Calculated properties

HSE06 gives Ge₂Te (Cmcm, #63) a density of states within about 0.2 eV of the Fermi level of 0.073 states/eV per atom.
PBEsol predicts that In2BAs3 (I4/mmm) (remark: doubtful) has a density of states within about 0.2 eV of the Fermi level of 0.489 states/eV per atom.
r2SCAN+rVV10 gives TiRh2Al5 (Cm) a density of states within about 0.2 eV of the Fermi level of 0.482 states/eV per atom.
HSE06 gives Cs₂TaCl₄I₂ (I4/mmm, #139) a density of states within about 0.2 eV of the Fermi level of 0.844 states/eV per atom.